First-principles data

| Compound | Space group | Theory | Result |
|---|---|---|---|
| O7 P2 Pd2 | C2/m, #12 | r2SCAN meta-GGA | atomic volume 12.7 Å3/atom |
| Au1 Sb4 | P21/c, #14 | r²SCAN+rVV10 | n(Au 5d) per atom summed over filled states 9.6; gold 5d band centre (filled states only, Fermi level at zero) -5.19 eV; n(Sb 5s) per atom summed over filled states 1.8; antimony 5s band centre (filled states only, Fermi level at zero) -9.46 eV; n(Sb 5p) per atom summed over filled states 3.2; antimony 5p band centre (filled states only, Fermi level at zero) -3.44 eV |
| KNaCuCl3 | Cmcm | r2SCAN meta-GGA | theoretical direct gap E_g^dir 2.76 eV |
| Be8 Os3 Ti1 | P3m1, #156 | r2SCAN meta-GGA | N(E_F) including spin-orbit coupling 0.36 per eV per atom; cohesive energy with SOC 5.31 eV/atom |